r²SCAN+rVV10 predicts that a surface Ge atom (bonded to 3 Si, and to Ta of the adsorbate; 0.4 Å below the adsorbate-free surface's top heavy atom) beside intact adsorbed TaCl5 on bare Si0.5Ge0.5(100), with buckled dimers (p(2×2)) (coverage 0.82 per nm²) (remark: one random arrangement of the alloy; partly dissociated, with a bond stretched by over 18%) has a shortest bond length Ge-Si of 2.40 Å, a longest bond length Ge-Si of 2.42 Å and a bond length Ge-Ta (to the adsorbate) of 2.73 Å.